## hexagonal Cu₆WTi₂ (space group #191)
MS2 results
mean atomic volume: 12.8 Å^3/atom